Calculated properties

* cubic KMgBO3 [No. 198], holes: HSE06 + SOC (remark: The holes are so heavy that they may hop rather than move in bands, which the calculation assumes) peak relaxation-time-normalized power factor at 300 K 16 ×10¹⁰ W/(m K² s), peak relaxation-time-normalized power factor at 600 K 16 ×10¹⁰ W/(m K² s), peak relaxation-time-normalized power factor at 900 K 15 ×10¹⁰ W/(m K² s)